PET-OMAD-S (machine-learned potential) predicts that a (100)-oriented CuBiOTe surface (P4/nmm, #129) (10.0 Å thick) has a surface formation energy of 0.45 J/m2.

WC predicts that a (110) surface slab of NiFe (~10 Å thick, outermost Fe replaced by Ru) has a net magnetic moment μ of 1.36 μ_B/atom.

PBEsol gives an Al_Si center in La3Si2 (P4/mbm, #127) (1 in every 12 substituted) an energy of substitution of 1.01 eV.

HSE06@PBE predicts that the (010) surface of Ga3P2As (Imm2) (17.8 Å film) has an electron affinity of 3.92 eV.